Relaxed structures from a DFT study of these cases:
- HfCl4 adsorbed on a full inhibitor layer of bis(dimethylamino)dimethylsilane (bound by SiMe2(NMe2)2 + H* → SiC4H12N* + C2H7N; 2.0 per nm²) on amorphous MoO3 with 4.1 OH per nm² (a model of molybdenum's native oxide)
- the reaction O-H* + HfCl4 → O-HfCl3* + HCl at a full inhibitor layer of bis(dimethylamino)dimethylsilane (bound by SiMe2(NMe2)2 + H* → SiC4H12N* + C2H7N; 2.0 per nm²) on amorphous MoO3 with 4.1 OH per nm² (a model of molybdenum's native oxide)
- the reaction O-[C4H12NSi]* + HfCl4 → O-HfCl3* + [C4H12NSi]Cl at a full inhibitor layer of bis(dimethylamino)dimethylsilane (bound by SiMe2(NMe2)2 + H* → SiC4H12N* + C2H7N; 2.0 per nm²) on amorphous MoO3 with 4.1 OH per nm² (a model of molybdenum's native oxide)
- HfCl4 adsorbed on a full inhibitor layer of bis(dimethylamino)dimethylsilane (bound by SiMe2(NMe2)2 + H* → SiC4H12N* + C2H7N; 2.0 per nm²), less one molecule per cell, on amorphous MoO3 with 4.1 OH per nm² (a model of molybdenum's native oxide)
- the reaction O-H* + HfCl4 → O-HfCl3* + HCl at a full inhibitor layer of bis(dimethylamino)dimethylsilane (bound by SiMe2(NMe2)2 + H* → SiC4H12N* + C2H7N; 2.0 per nm²), less one molecule per cell, on amorphous MoO3 with 4.1 OH per nm² (a model of molybdenum's native oxide)
- the reaction O-[C4H12NSi]* + HfCl4 → O-HfCl3* + [C4H12NSi]Cl at a full inhibitor layer of bis(dimethylamino)dimethylsilane (bound by SiMe2(NMe2)2 + H* → SiC4H12N* + C2H7N; 2.0 per nm²), less one molecule per cell, on amorphous MoO3 with 4.1 OH per nm² (a model of molybdenum's native oxide)

They can include metastable forms and reference structures, such as a clean host or a free molecule. Learned potentials proposed many of the starting structures, and made any amorphous part.

A slab (C8H28Mo24N2O75Si2), relaxed in r2SCAN+rVV10 with the first 43 atoms held:
139
Lattice="13 0 0 -6.5 11.2583 0 0 0 30" pbc="T T F"
O -2.151 4.494 6
O -0.95 9.185 7.229
O 8.567 1.091 7.396
Mo -2.117 4.834 7.626
O -1.539 6.527 7.747
O 6.435 5.624 7.984
O 9.152 5.327 8.115
O -0.499 4.087 8.322
O 10.257 3.019 8.43
O 5.813 8.746 8.506
O 2.169 2.164 8.592
O 3.189 4.625 8.637
Mo -1.074 8.255 8.609
O 0.763 7.199 8.722
Mo 8.963 1.84 8.828
O 2.924 8.847 8.979
O 7.749 3.328 9.081
Mo 7.602 5.463 9.164
O -2.623 8.65 9.317
O 4.824 2.537 9.488
Mo 2.947 3.269 9.6
O 0.022 9.267 9.84
O 9.829 0.616 9.915
O -0.38 1.605 9.937
O 7.693 7.056 9.885
Mo 1.635 8.255 9.87
Mo -0.291 3.282 9.985
O -5.095 9.765 10.029
O 7.378 1.193 10.089
Mo 6.277 8.704 10.109
O -2.503 11.09 10.23
Mo 6.331 2.698 10.397
O 1.331 3.843 10.587
O 6.424 4.612 10.554
O -1.199 6.78 10.633
O 5.244 7.024 10.683
O 5.21 9.742 10.908
Mo -3.538 9.984 10.949
O 9.081 5.018 10.977
O -1.529 3.874 11.064
O 2.178 7.141 11.236
O 3.85 4.557 11.278
O 2.118 9.838 11.312
O 3.026 2.057 11.468
Mo 9.028 0.254 11.622
O 9.066 2.449 11.706
Mo 4.896 5.767 11.884
O -2.718 8.583 11.962
O 5.978 2.447 12.059
Mo 9.652 4.041 12.296
Mo -1.513 7.231 12.258
O 7.241 8.259 12.328
O -4.083 10.902 12.354
O 10.326 0.2 12.667
O 7.537 0.508 12.847
O 0.169 7.727 12.752
O -2.151 5.751 12.939
Mo 2.734 1.695 13.148
O 0.863 2.085 13.101
O 6.102 5.089 13.067
O 3.918 6.684 13.077
Mo 1.952 7.092 13.207
O 11.058 3.104 13.523
O 4.586 0.722 13.596
O 8.561 4.399 13.606
O 3.363 3.057 13.907
O 1.508 5.618 13.884
Mo 6.288 1.18 13.976
Mo 7.191 8.371 14.062
Mo -0.544 2.332 14.317
O -1.81 8.055 14.368
O 2.211 8.253 14.447
O 5.839 9.391 14.539
O 6.57 2.873 14.64
O 7.032 6.73 14.766
O -4.32 9.008 14.768
O 2.19 0.712 14.923
Mo 6.691 4.762 14.881
H 2.929 9.542 14.947
H -2.202 10.743 14.943
O 11.988 0.801 15.022
O 6.595 0.264 15.349
O 3.408 10.345 15.313
O -0.027 3.325 15.578
O 5.239 4.945 15.673
O -2.419 10.371 15.82
Mo -2.483 8.281 15.94
Mo 4.978 10.324 16.238
O 7.899 4.757 16.275
O -3.359 6.816 16.258
H 2.08 5.997 16.44
Mo -4.297 11.006 16.432
O -6.03 10.59 16.655
H 1.43 9.744 16.842
H 2.595 7.621 16.931
O -1.056 8.163 17.031
O 4.919 8.833 17.003
C 2.282 6.647 17.3
O -3.757 9.232 17.35
O 11.053 0.215 17.585
O 2.539 0.853 17.649
H -4.45 8.636 17.707
H 0.322 4.832 17.824
Mo 8.577 5.605 17.859
H 3.119 6.212 17.858
C 1.153 9.673 17.894
H 0.583 10.574 18.131
N 1.115 6.765 18.164
Si 0.149 8.159 18.241
H -1.059 2.959 18.289
O 7.819 7.083 18.261
H 0.416 2.027 18.421
O -2.591 5.532 18.361
H 2.071 9.675 18.487
C 0.672 5.469 18.645
C -0.527 2.247 18.926
O 8 4.491 18.988
H -2.388 4.876 19.039
H 1.503 4.951 19.138
Si 11.413 0.748 19.154
H 9.203 1.835 19.222
H -0.134 5.584 19.37
H -5.426 9.877 19.562
C -0.837 8.241 19.81
H 5.434 8.698 19.771
H -1.419 9.166 19.82
H 1.141 0.361 19.87
C 9.75 1.147 19.872
H -0.298 2.732 19.878
H -1.542 7.413 19.884
H 9.125 0.264 20.004
N 5.716 10.779 20.017
H 3.976 9.604 20.197
C -5.844 10.692 20.169
C 5.051 9.534 20.369
H -0.192 8.233 20.69
H 9.864 1.624 20.848
H -5.583 10.487 21.215
H 5.209 9.297 21.428

A slab (C8Cl4H28HfMo24N2O75Si2), relaxed in r2SCAN+rVV10 with the first 43 atoms held:
144
Lattice="13 0 0 -6.5 11.2583 0 0 0 30" pbc="T T F"
O -2.151 4.494 6
O -0.95 9.185 7.229
O 8.567 1.091 7.396
Mo -2.117 4.834 7.626
O -1.539 6.527 7.747
O 6.435 5.624 7.984
O 9.152 5.327 8.115
O -0.499 4.087 8.322
O 10.257 3.019 8.43
O 5.813 8.746 8.506
O 2.169 2.164 8.592
O 3.189 4.625 8.637
Mo -1.074 8.255 8.609
O 0.763 7.199 8.722
Mo 8.963 1.84 8.828
O 2.924 8.847 8.979
O 7.749 3.328 9.081
Mo 7.602 5.463 9.164
O -2.623 8.65 9.317
O 4.824 2.537 9.488
Mo 2.947 3.269 9.6
O 0.022 9.267 9.84
O 9.829 0.616 9.915
O -0.38 1.605 9.937
O 7.693 7.056 9.885
Mo 1.635 8.255 9.87
Mo -0.291 3.282 9.985
O -5.095 9.765 10.029
O 7.378 1.193 10.089
Mo 6.277 8.704 10.109
O -2.503 11.09 10.23
Mo 6.331 2.698 10.397
O 1.331 3.843 10.587
O 6.424 4.612 10.554
O -1.199 6.78 10.633
O 5.244 7.024 10.683
O 5.21 9.742 10.908
Mo -3.538 9.984 10.949
O 9.081 5.018 10.977
O -1.529 3.874 11.064
O 2.178 7.141 11.236
O 3.85 4.557 11.278
O 2.118 9.838 11.312
O 3.032 2.057 11.463
Mo 9.029 0.252 11.623
O 9.07 2.444 11.697
Mo 4.898 5.765 11.886
O -2.718 8.584 11.969
O 5.976 2.443 12.057
Mo 9.656 4.034 12.288
Mo -1.517 7.229 12.255
O 7.202 8.284 12.373
O -4.082 10.903 12.353
O 10.324 0.196 12.672
O 7.537 0.505 12.844
O 0.156 7.726 12.77
O -2.155 5.753 12.942
Mo 2.743 1.704 13.146
O 0.874 2.105 13.09
O 6.088 5.081 13.082
O 3.919 6.685 13.075
Mo 1.956 7.1 13.208
O 11.059 3.112 13.521
O 4.582 0.716 13.599
O 8.553 4.391 13.585
O 3.378 3.068 13.897
O 1.514 5.631 13.898
Mo 6.29 1.167 13.98
Mo 7.157 8.372 14.11
Mo -0.536 2.334 14.304
O -1.864 8.041 14.393
O 2.218 8.269 14.436
O 6.58 2.854 14.637
O 5.792 9.343 14.628
O 7.048 6.714 14.785
O -4.359 9.027 14.828
O 2.188 0.737 14.924
Mo 6.72 4.747 14.879
H -2.231 10.746 14.923
O 12.002 0.785 14.972
H 2.927 9.568 14.988
O 6.594 0.239 15.344
O 3.377 10.372 15.375
O -0.023 3.307 15.581
O 5.306 4.912 15.742
O -2.432 10.384 15.81
Mo -2.523 8.326 15.953
O 8.011 4.712 16.198
O -3.431 6.85 16.325
Mo 4.95 10.419 16.299
H 2.08 6.11 16.414
Mo -4.312 11.053 16.448
O -6.04 10.657 16.675
H 2.573 7.711 17.002
O -1.088 8.184 17.015
H 1.414 9.803 16.983
O 4.906 8.986 17.172
C 2.256 6.717 17.31
O -3.727 9.308 17.406
O 11.039 0.397 17.552
O 2.533 0.915 17.646
H 0.331 4.842 17.736
Mo 8.939 5.415 17.719
O -2.494 4.787 17.947
H 3.077 6.258 17.87
H -4.319 8.758 17.944
C 1.063 9.707 18.011
N 1.064 6.783 18.143
H 0.451 10.586 18.224
Si 0.085 8.163 18.28
H -0.829 2.987 18.374
C 0.635 5.468 18.583
H 0.477 1.853 18.677
H 1.933 9.716 18.673
O 8.657 6.838 18.808
O 7.972 4.433 18.876
C -0.477 2.216 19.063
H 9.27 2.34 19.077
H 1.459 4.96 19.098
Si 11.241 0.89 19.184
H -0.201 5.548 19.277
H 8.797 0.713 19.529
H 6.661 9.379 19.489
Cl 5.46 6.493 19.607
H -5.721 11.043 19.591
C 9.56 1.478 19.68
H -2.32 4.631 19.795
H -1.71 7.354 19.792
C -0.965 8.151 19.802
H -1.512 9.095 19.871
H -0.296 2.671 20.04
C 6.612 10.318 20.059
N 5.253 10.829 20.122
H 4.224 8.978 20.255
Hf 7.554 5.842 20.377
H 9.534 1.785 20.727
H -0.363 8.041 20.706
C 4.341 9.921 20.8
H 3.361 10.381 20.921
Cl -2.669 4.869 21.032
H 6.987 10.109 21.065
Cl 8.212 7.564 21.846
H 4.726 9.682 21.797
Cl 6.999 4.164 21.923

A slab (C8Cl3H27HfMo24N2O75Si2), relaxed in r2SCAN+rVV10 with the first 43 atoms held:
142
Lattice="13 0 0 -6.5 11.2583 0 0 0 30" pbc="T T F"
O -2.151 4.494 6
O -0.95 9.185 7.229
O 8.567 1.091 7.396
Mo -2.117 4.834 7.626
O -1.539 6.527 7.747
O 6.435 5.624 7.984
O 9.152 5.327 8.115
O -0.499 4.087 8.322
O 10.257 3.019 8.43
O 5.813 8.746 8.506
O 2.169 2.164 8.592
O 3.189 4.625 8.637
Mo -1.074 8.255 8.609
O 0.763 7.199 8.722
Mo 8.963 1.84 8.828
O 2.924 8.847 8.979
O 7.749 3.328 9.081
Mo 7.602 5.463 9.164
O -2.623 8.65 9.317
O 4.824 2.537 9.488
Mo 2.947 3.269 9.6
O 0.022 9.267 9.84
O 9.829 0.616 9.915
O -0.38 1.605 9.937
O 7.693 7.056 9.885
Mo 1.635 8.255 9.87
Mo -0.291 3.282 9.985
O -5.095 9.765 10.029
O 7.378 1.193 10.089
Mo 6.277 8.704 10.109
O -2.503 11.09 10.23
Mo 6.331 2.698 10.397
O 1.331 3.843 10.587
O 6.424 4.612 10.554
O -1.199 6.78 10.633
O 5.244 7.024 10.683
O 5.21 9.742 10.908
Mo -3.538 9.984 10.949
O 9.081 5.018 10.977
O -1.529 3.874 11.064
O 2.178 7.141 11.236
O 3.85 4.557 11.278
O 2.118 9.838 11.312
O 3.03 2.054 11.457
Mo 9.029 0.253 11.624
O 9.067 2.443 11.695
Mo 4.897 5.767 11.886
O -2.72 8.582 11.968
O 5.977 2.448 12.058
Mo 9.655 4.034 12.288
Mo -1.517 7.226 12.255
O 7.207 8.285 12.377
O -4.08 10.899 12.355
O 10.318 0.194 12.681
O 7.535 0.509 12.841
O 0.155 7.728 12.771
O -2.149 5.746 12.94
Mo 2.735 1.703 13.14
O 0.856 2.067 13.069
O 6.092 5.088 13.084
O 3.92 6.689 13.074
Mo 1.958 7.115 13.211
O 11.055 3.093 13.514
O 4.581 0.733 13.6
O 8.56 4.396 13.589
O 3.347 3.077 13.889
O 1.525 5.657 13.929
Mo 6.292 1.178 13.979
Mo 7.159 8.386 14.113
Mo -0.539 2.32 14.295
O -1.872 8.029 14.391
O 2.228 8.301 14.418
O 6.583 2.863 14.64
O 5.811 9.392 14.62
O 7.025 6.731 14.797
O -4.355 9.032 14.829
O 2.19 0.739 14.915
Mo 6.709 4.759 14.883
H -2.23 10.755 14.894
O 11.991 0.798 15.028
H 2.934 9.56 15.034
O 6.596 0.247 15.342
O 0.005 3.33 15.527
O 3.383 10.348 15.456
O 5.293 4.91 15.743
O -2.421 10.394 15.784
Mo -2.524 8.344 15.949
O 7.994 4.722 16.215
O -3.458 6.891 16.347
Mo 4.985 10.4 16.327
H 2.378 6.392 16.463
Mo -4.284 11.081 16.456
O -6.009 10.693 16.708
O -1.089 8.199 17.011
O 5.012 8.933 17.146
H 2.628 8.003 17.159
H 1.296 9.984 17.188
H 0.63 4.92 17.431
C 2.391 6.968 17.395
O -3.692 9.348 17.415
O 11.07 0.331 17.622
O 2.589 0.965 17.625
Mo 8.884 5.465 17.731
O -2.574 4.827 17.936
H 3.196 6.57 18.023
H -4.265 8.784 17.964
H -0.955 3.164 18.109
N 1.118 6.868 18.088
C 0.915 9.79 18.192
H 0.473 2.143 18.267
Si 0.044 8.164 18.307
C 0.746 5.491 18.36
H 0.236 10.607 18.444
C -0.446 2.458 18.764
O 8.607 6.968 18.809
O 7.887 4.596 18.933
H -0.194 5.442 18.907
H 1.756 9.814 18.889
H 9.245 2.162 19.033
H 1.522 5.003 18.96
Si 11.428 1.048 19.135
H -0.178 2.983 19.684
H -1.617 7.016 19.739
H -5.43 10.242 19.677
C 9.761 1.537 19.766
C -1.044 7.943 19.788
H -1.762 8.765 19.85
H 1.123 0.739 19.925
H 9.119 0.68 19.976
H 5.36 9.068 19.984
N 5.707 11.15 20.111
Cl 5.322 6.097 20.303
C -5.852 11.076 20.256
Hf 7.65 6.117 20.409
H 3.952 10.039 20.44
C 5.033 9.943 20.557
H 9.857 2.119 20.684
H -0.46 7.93 20.71
H -5.586 10.9 21.302
H 5.247 9.747 21.613
Cl 8.075 8.053 21.683
Cl 8.649 4.632 21.919

A slab (C8H28Mo24N2O75Si2), relaxed in r2SCAN+rVV10 with the first 43 atoms held:
139
Lattice="13 0 0 -6.5 11.2583 0 0 0 30" pbc="T T F"
O -2.151 4.494 6
O -0.95 9.185 7.229
O 8.567 1.091 7.396
Mo -2.117 4.834 7.626
O -1.539 6.527 7.747
O 6.435 5.624 7.984
O 9.152 5.327 8.115
O -0.499 4.087 8.322
O 10.257 3.019 8.43
O 5.813 8.746 8.506
O 2.169 2.164 8.592
O 3.189 4.625 8.637
Mo -1.074 8.255 8.609
O 0.763 7.199 8.722
Mo 8.963 1.84 8.828
O 2.924 8.847 8.979
O 7.749 3.328 9.081
Mo 7.602 5.463 9.164
O -2.623 8.65 9.317
O 4.824 2.537 9.488
Mo 2.947 3.269 9.6
O 0.022 9.267 9.84
O 9.829 0.616 9.915
O -0.38 1.605 9.937
O 7.693 7.056 9.885
Mo 1.635 8.255 9.87
Mo -0.291 3.282 9.985
O -5.095 9.765 10.029
O 7.378 1.193 10.089
Mo 6.277 8.704 10.109
O -2.503 11.09 10.23
Mo 6.331 2.698 10.397
O 1.331 3.843 10.587
O 6.424 4.612 10.554
O -1.199 6.78 10.633
O 5.244 7.024 10.683
O 5.21 9.742 10.908
Mo -3.538 9.984 10.949
O 9.081 5.018 10.977
O -1.529 3.874 11.064
O 2.178 7.141 11.236
O 3.85 4.557 11.278
O 2.118 9.838 11.312
O 3.013 2.056 11.44
Mo 9.019 0.254 11.626
O 9.073 2.448 11.706
Mo 4.906 5.759 11.891
O -2.708 8.585 11.978
O 5.998 2.461 12.06
Mo 9.67 4.04 12.281
Mo -1.51 7.228 12.258
O 7.236 8.286 12.345
O -4.093 10.896 12.346
O 10.315 0.193 12.673
O 0.162 7.735 12.763
O 7.539 0.513 12.88
O -2.138 5.736 12.929
O 0.813 1.978 13.032
Mo 2.726 1.709 13.124
O 6.098 5.086 13.084
O 3.908 6.672 13.078
Mo 1.951 7.076 13.209
O 4.567 0.839 13.502
O 11.093 3.08 13.498
O 8.609 4.401 13.618
O 3.237 3.129 13.864
O 1.479 5.605 13.874
Mo 6.253 1.198 13.963
Mo 7.209 8.381 14.08
Mo -0.546 2.24 14.266
O -1.85 7.982 14.426
O 2.201 8.224 14.461
O 6.572 2.854 14.632
O 5.837 9.345 14.601
O 7.085 6.726 14.763
O -4.309 9.053 14.783
O 2.245 0.746 14.908
Mo 6.74 4.778 14.92
O 11.966 0.716 14.964
H 2.931 9.448 15.036
O 6.406 0.222 15.353
O 3.4 10.236 15.449
O 0.082 3.226 15.508
H -0.78 4.661 15.794
O 5.313 4.932 15.767
H -1.556 10.785 15.751
O -1.456 5.342 16.016
Mo -2.543 8.257 15.973
O -2.389 10.318 15.991
O 7.982 4.687 16.22
O -3.512 6.833 16.311
Mo 5.003 10.35 16.298
O 10.144 3.051 16.407
Mo -4.251 11.059 16.427
H 2.329 6.181 16.469
O -5.995 10.706 16.643
Mo 9.925 4.706 16.715
H 2.612 7.796 17.14
O -1.135 8.108 17.076
O 5.084 8.908 17.163
H 1.312 9.806 17.176
C 2.359 6.768 17.394
O -3.894 9.223 17.371
O 11.073 0.295 17.576
O 2.611 0.91 17.633
H 0.76 4.681 17.587
H -4.689 8.714 17.567
H 3.166 6.365 18.017
N 1.092 6.699 18.103
C 0.941 9.621 18.186
H -0.756 2.907 18.342
Si 0.038 8.008 18.315
O 10.001 4.859 18.4
H 0.273 10.448 18.44
C 0.74 5.337 18.464
H 0.562 1.774 18.613
H -0.259 5.29 18.899
H 1.793 9.642 18.87
C -0.381 2.139 19.021
Si 11.325 0.831 19.171
H 9.466 2.396 19.168
H 1.454 4.933 19.192
H 8.865 0.767 19.478
H 6.749 9.334 19.472
H -5.627 10.986 19.633
C 9.671 1.467 19.704
H -1.665 6.934 19.747
C -1.015 7.808 19.828
H -1.658 8.683 19.943
H -0.183 2.605 19.989
H 4.347 8.894 20.12
C 6.694 10.255 20.07
N 5.339 10.771 20.127
H -0.409 7.703 20.73
C 4.408 9.819 20.709
H 9.655 1.685 20.774
H 3.41 10.25 20.776
H 7.055 10.017 21.078
H 4.726 9.55 21.723

A slab (C8Cl4H28HfMo24N2O75Si2), relaxed in r2SCAN+rVV10 with the first 43 atoms held:
144
Lattice="13 0 0 -6.5 11.2583 0 0 0 30" pbc="T T F"
O -2.151 4.494 6
O -0.95 9.185 7.229
O 8.567 1.091 7.396
Mo -2.117 4.834 7.626
O -1.539 6.527 7.747
O 6.435 5.624 7.984
O 9.152 5.327 8.115
O -0.499 4.087 8.322
O 10.257 3.019 8.43
O 5.813 8.746 8.506
O 2.169 2.164 8.592
O 3.189 4.625 8.637
Mo -1.074 8.255 8.609
O 0.763 7.199 8.722
Mo 8.963 1.84 8.828
O 2.924 8.847 8.979
O 7.749 3.328 9.081
Mo 7.602 5.463 9.164
O -2.623 8.65 9.317
O 4.824 2.537 9.488
Mo 2.947 3.269 9.6
O 0.022 9.267 9.84
O 9.829 0.616 9.915
O -0.38 1.605 9.937
O 7.693 7.056 9.885
Mo 1.635 8.255 9.87
Mo -0.291 3.282 9.985
O -5.095 9.765 10.029
O 7.378 1.193 10.089
Mo 6.277 8.704 10.109
O -2.503 11.09 10.23
Mo 6.331 2.698 10.397
O 1.331 3.843 10.587
O 6.424 4.612 10.554
O -1.199 6.78 10.633
O 5.244 7.024 10.683
O 5.21 9.742 10.908
Mo -3.538 9.984 10.949
O 9.081 5.018 10.977
O -1.529 3.874 11.064
O 2.178 7.141 11.236
O 3.85 4.557 11.278
O 2.118 9.838 11.312
O 2.992 2.071 11.498
Mo 9.026 0.255 11.628
O 9.055 2.449 11.701
Mo 4.912 5.756 11.879
O -2.7 8.587 11.973
O 6.002 2.461 12.062
Mo 9.649 4.038 12.293
Mo -1.504 7.228 12.259
O 7.275 8.222 12.292
O -4.099 10.902 12.345
O 10.332 0.196 12.659
O 0.185 7.713 12.744
O 7.559 0.514 12.899
O -2.143 5.744 12.944
O 6.113 5.078 13.07
O 3.922 6.654 13.074
Mo 2.769 1.695 13.185
Mo 1.951 7.034 13.194
O 0.897 2.12 13.266
O 11.081 3.032 13.449
O 4.611 0.756 13.473
O 8.585 4.388 13.628
O 1.486 5.536 13.807
O 3.412 3.055 13.935
Mo 6.265 1.187 13.973
Mo 7.253 8.34 14.027
Mo -0.585 2.32 14.369
O -1.729 8.03 14.383
O 2.228 8.144 14.476
O 5.911 9.347 14.5
O 6.524 2.876 14.646
O -4.245 8.982 14.717
O 7.062 6.705 14.767
Mo 6.653 4.778 14.906
H 3.041 9.427 14.934
O 2.353 0.643 14.969
O 12.049 0.741 14.999
O 3.517 10.236 15.274
O 6.424 0.235 15.373
O 5.176 4.961 15.647
O -0.263 3.36 15.695
H -1.55 10.665 15.728
Mo -2.496 8.092 15.923
Cl 9.425 2.163 15.996
O -3.411 6.599 15.979
O -2.312 10.163 16.084
Mo 5.043 10.272 16.273
O 7.779 4.734 16.384
H 1.546 5.093 16.352
Mo -4.208 10.886 16.436
H 1.471 8.828 16.485
H -1.3 4.314 16.584
H 2.317 6.677 16.579
O -5.979 10.54 16.616
O 5.006 8.767 17.015
C 1.955 5.787 17.094
O -1.174 7.725 17.071
O -1.872 4.85 17.201
O -3.858 8.99 17.295
Mo 9.323 4.996 17.468
C 1.23 8.991 17.536
O 10.982 0.139 17.565
H 2.815 5.296 17.565
H -4.618 8.479 17.601
H 0.7 9.942 17.606
O 2.616 0.682 17.691
H 4.828 6.356 17.926
N 0.967 6.131 18.108
H 2.16 9.07 18.105
Si 0.168 7.626 18.168
Hf 9.853 1.637 18.336
H 0.322 4.13 18.295
H 6.504 6.665 18.394
O 9.095 3.562 18.509
O 9.063 6.239 18.567
H 5.786 5.076 18.694
C 5.588 6.155 18.69
H 6.791 9.089 18.82
C 0.609 4.979 18.92
Cl 8.084 0.633 19.435
H 1.464 4.66 19.529
H -0.223 5.202 19.585
Cl 11.579 2.248 19.788
H 3.092 6.214 19.805
C -0.648 7.906 19.804
H -1.099 8.901 19.816
H 7.894 8.164 19.881
C 7.039 8.844 19.854
N 5.167 6.585 20.009
H -1.443 7.183 19.995
H 7.324 9.776 20.346
H 4.06 4.841 20.388
C 3.944 5.929 20.438
Cl 3.961 9.442 20.371
H 0.076 7.852 20.619
Si 5.556 8.109 20.687
H 3.7 6.196 21.467
C 5.735 7.998 22.528
H 6.585 7.365 22.788
H 5.901 8.992 22.947
H 4.845 7.587 23.006

A slab (C4Cl3H16HfMo24NO75Si), relaxed in r2SCAN+rVV10 with the first 43 atoms held:
125
Lattice="13 0 0 -6.5 11.2583 0 0 0 30" pbc="T T F"
O -2.151 4.494 6
O -0.95 9.185 7.229
O 8.567 1.091 7.396
Mo -2.117 4.834 7.626
O -1.539 6.527 7.747
O 6.435 5.624 7.984
O 9.152 5.327 8.115
O -0.499 4.087 8.322
O 10.257 3.019 8.43
O 5.813 8.746 8.506
O 2.169 2.164 8.592
O 3.189 4.625 8.637
Mo -1.074 8.255 8.609
O 0.763 7.199 8.722
Mo 8.963 1.84 8.828
O 2.924 8.847 8.979
O 7.749 3.328 9.081
Mo 7.602 5.463 9.164
O -2.623 8.65 9.317
O 4.824 2.537 9.488
Mo 2.947 3.269 9.6
O 0.022 9.267 9.84
O 9.829 0.616 9.915
O -0.38 1.605 9.937
O 7.693 7.056 9.885
Mo 1.635 8.255 9.87
Mo -0.291 3.282 9.985
O -5.095 9.765 10.029
O 7.378 1.193 10.089
Mo 6.277 8.704 10.109
O -2.503 11.09 10.23
Mo 6.331 2.698 10.397
O 1.331 3.843 10.587
O 6.424 4.612 10.554
O -1.199 6.78 10.633
O 5.244 7.024 10.683
O 5.21 9.742 10.908
Mo -3.538 9.984 10.949
O 9.081 5.018 10.977
O -1.529 3.874 11.064
O 2.178 7.141 11.236
O 3.85 4.557 11.278
O 2.118 9.838 11.312
O 2.985 2.073 11.498
Mo 9.027 0.254 11.628
O 9.06 2.447 11.695
Mo 4.906 5.76 11.883
O -2.706 8.581 11.97
O 6.003 2.465 12.062
Mo 9.653 4.036 12.289
Mo -1.507 7.227 12.258
O 7.292 8.231 12.289
O -4.098 10.901 12.345
O 10.327 0.194 12.666
O 0.182 7.721 12.734
O 7.556 0.517 12.896
O -2.142 5.741 12.944
O 6.113 5.088 13.072
O 3.916 6.661 13.077
Mo 2.765 1.705 13.187
Mo 1.948 7.058 13.198
O 0.899 2.13 13.283
O 4.612 0.764 13.466
O 11.076 3.025 13.462
O 8.585 4.383 13.62
O 3.415 3.07 13.922
O 1.485 5.576 13.85
Mo 6.263 1.193 13.968
Mo 7.283 8.345 14.024
Mo -0.586 2.329 14.392
O -1.731 8.034 14.366
O 2.217 8.2 14.452
O 5.945 9.356 14.504
O 6.518 2.883 14.644
O -4.215 8.989 14.717
O 7.102 6.708 14.754
Mo 6.678 4.78 14.902
H 3.071 9.42 14.939
O 2.37 0.65 14.967
O 12.057 0.756 15.034
O 3.561 10.207 15.312
O 6.417 0.241 15.369
O -0.274 3.381 15.71
O 5.213 4.99 15.66
H -1.516 10.684 15.76
Mo -2.485 8.117 15.91
Cl 9.371 2.039 16.011
O -3.387 6.617 16.006
O -2.292 10.18 16.088
Mo 5.093 10.234 16.297
O 7.828 4.725 16.356
H 2.159 5.471 16.435
Mo -4.18 10.906 16.443
H 1.32 9.239 16.511
O -5.946 10.549 16.626
H -1.265 4.371 16.657
H 2.52 7.192 16.65
O -1.133 7.779 17.034
O 5.084 8.719 17.018
C 2.312 6.263 17.177
O -1.84 4.916 17.26
O -3.849 9.003 17.3
Mo 9.34 5.03 17.481
O 11.027 0.074 17.612
H -4.624 8.49 17.562
C 1.123 9.283 17.583
O 2.647 0.707 17.692
H 3.198 6.002 17.767
H 0.542 10.187 17.773
N 1.153 6.398 18.046
H 0.758 4.328 18.119
Si 0.192 7.79 18.144
H 2.075 9.374 18.109
Hf 9.99 1.664 18.321
O 9.145 3.562 18.481
O 9.012 6.246 18.585
C 0.892 5.18 18.793
Cl -1.118 2.436 19.442
H -0.005 5.272 19.4
H 1.737 4.951 19.453
Cl 8.512 0.619 19.767
C -0.684 7.923 19.768
H -1.251 8.856 19.8
H -1.394 7.107 19.914
H 0.019 7.921 20.603
